Crystal	Case	Functional	Remark	O 1s XPS binding energy shift (initial-state approximation) referenced to the mean of all O sites in the defect-free film [eV]	Initial-state O 1s core-level shift (CLS) from the same atom's binding energy in the pristine structure [eV]
InGaZnO$_{4}$ (amorphous)	O atom (bonded to 1 In, 1 Ga and 1 Zn; 3.42 Å from the defect) at an O vacancy (charge +2; the missing O was bonded to 2 In and 2 Zn; nearest metals Zn at 2.1 Å, In at 2.3 Å, In at 2.4 Å, Zn at 2.6 Å and Ga at 3.2 Å)	r²SCAN	not checked against measurements; a learned potential made the glass; without the cell's charged background, about 0.2 eV higher per unit of positive charge; with the core hole its sign may differ	-0.07	0.28